Computed values

We ran optB88-vdW//rev-vdW-DF2 on the reaction (Cp)* → cyclo[CCHCHCHCH]* + H* on Al/Ir-terminated IrAl(110) (remark: not checked against measurements) and found that its reaction energy relative to isolated adsorbed species, without coadsorbate interactions is 0.37 eV.
When the gas-phase reaction HfCl4 + NH3 → HfCl3(NH2) + HCl is calculated with CCSD(T)//PBE0-D3(BJ) (remark: not checked against measurements; the saddle lies below the separated products; the barrier from the reactants' complex may be much higher), the apparent enthalpy barrier of the single step at 298 K, relative to infinitely separated reactants is 73.0 kJ/mol.
When calcium replacing indium at the intrinsic stacking fault on the (111) plane in indium monophosphide (F-43m) (charge -1) is calculated with HSE06 on r2SCAN geometries (VASP) (remark: not checked against measurements; uncertain by about 0.005 eV from the potential step across the fault), the dopant segregation energy at the site closest to the fault plane, taken from the side of the polar fault with the lower dopant energy, negative values meaning segregation is favored is -0.059 eV.
When a free-standing (100) film of 6 cation layers cut from polar orthorhombic (Pca21) Hf0.5Zr0.5O2 (polar axis c, Hf and Zr in alternate planes, 1×2 cell, bare, doped with 1 Ge for Hf per 51 Å² cell, dopants in the outermost cation layer at the face with the lower vacuum level before doping) is calculated with one-shot HSE06 on r2SCAN+rVV10 orbitals and geometries (remark: the same calculation in r2SCAN+rVV10 missed its lab check; the doped film is only metastable; includes the doped film's leaving its phase with the dopants in the middle), the segregation energy from the film's middle (negative if favorable) is -0.584 eV per Ge.
We ran PBE0-D3(BJ) on r2SCAN+rVV10 geometries on one Ar atom in amorphous SiO2 (at one cell's bottleneck, in a ring of 9 Si and 9 O atoms, centred 2.18 Å from the nearest atom of the undisturbed glass, closest contact Ar to O 2.61 Å) (remark: not checked against measurements; a learned potential made the glass) and found that its activation energy for permeation, from the gas phase to the top of the easiest path through the glass is 1.20 eV and its diffusion activation energy E$_D$ (maximum along the most favourable pathway through the glass, measured from the most stable site) is 1.48 eV.
When Mg$_\text{Si}$ in 4H-carborundum (P6$_3$mc) (4H polytype, charge -2, on the Si site with 4 C at 1.88 to 1.89 Å, atom: C with 3 Si at 1.81 Å and 1 Mg at 2.08 Å, 2.1 Å from the defect) is calculated with HSE06 ΔSCF on r2SCAN geometries (remark: such values missed their lab check), the C 1s core-level shift relative to the same site in the perfect crystal is -2.05 eV and the C 1s binding energy minus its site-averaged value in the defect-free lattice is -2.07 eV.
We ran DFT (r2SCAN) on an O atom (bonded to 3 In and 1 Zn; 3.80 Å from the defect) at an O vacancy holding one H (charge +1; as H on metal; the missing O was bonded to 2 In, 1 Ga and 1 Zn; nearest metals Zn at 2.0 Å, In at 2.1 Å, Ga at 2.3 Å, In at 2.5 Å and Zn at 3.2 Å) in amorphous mixed oxide of indium, gallium and zinc in the atomic proportions 3:1:2 (remark: such values missed their lab check; a learned potential made the glass) and found that its ¹⁷O quadrupole coupling C_Q (eQV_zz/h) is 1.87 MHz and its quadrupole asymmetry parameter η is 0.40.
We ran r2SCAN + Boltzmann transport with electron-phonon scattering on B2 SrCd (remark: this method missed its lab check on Hall coefficients for a constant mean free path) and found that its ordinary R$_H$ (295 K, B → 0) is 0.696 ×10⁻¹⁰ m³/C and its Hall mobility limited by electron-phonon scattering at T = 295 K is 3.6 cm²/Vs.
We ran HSE06 (relaxed in HSE06) + transition-state theory with r2SCAN prefactors on H interstitial in 2:1:1 (In:Ga:Zn) amorphous In-Ga-Zn oxide (171-atom sample no. 1) (remark: a learned potential made the glass; the activation energy is too high, to judge by measurements) and found that its E$_a$(D) of the defect (q = +1, 100–400 °C) is 1.10 eV and its common logarithm of the pre-exponential diffusion constant D₀ in cm² s⁻¹, charge state +1, 100 to 400 °C is -1.1.
We ran transition-state theory on rev-vdW-DF2//r2SCAN+rVV10 (no better than guessing on published processes) on the initial uptake of tricarbonyl(cycloheptatriene)molybdenum after the inhibitor bis(dimethylamino)dimethylsilane (100 Pa; a full layer wherever it stays) on bare W(110) against amorphous Si$_3$N$_4$ having 4.3 NH$_2$ and 4.3 NH sites per nm² (precursor at 10 Pa) (remark: this method missed its lab check on sticking probabilities; first steps on ideal surfaces, not a film's selectivity; one patch of a glass that a learned potential made; the slab has a lower form; this approach missed its lab check on selectivity; uptake on W(110) is rough) and found that its log10 of the uptake selectivity for W(110) over Si$_3$N$_4$ (ratio of rates) at 150 °C is -4.0, its log10 of the uptake selectivity for W(110) over Si$_3$N$_4$ (ratio of rates) at 250 °C is -3.9 and its log10 of the uptake selectivity for W(110) over Si$_3$N$_4$ (ratio of rates) at 350 °C is -3.8.
When an O atom (of a hydroxyl; neighbours Zn at 2.03 Å (which has 4 O), Zn at 2.11 Å (5 O), In at 2.18 Å (6 O); H at 0.983 Å; 0.98 Å from the defect) at interstitial H (charge +1; as a hydroxyl; nearest metals In at 2.5 Å, Zn at 2.5 Å, Zn at 2.5 Å, Ga at 2.9 Å and In at 3.2 Å) in amorphous In-Ga-Zn oxide (In:Ga:Zn = 1:1:2) is calculated with LAK on r2SCAN geometries (remark: such values missed their lab check; a learned potential made the glass), the ¹⁷O quadrupole coupling C_Q (eQV_zz/h) is -5.78 MHz and the quadrupole asymmetry parameter η is 0.30.
When the fragmentation of gaseous P(SiH$_3$) into P⁻ and SiH$_3$ upon electron attachment is calculated with r2SCAN-D4//ωB97X-D3(BJ) (remark: not checked against measurements), the thermochemical threshold at 0 K is 1.85 eV.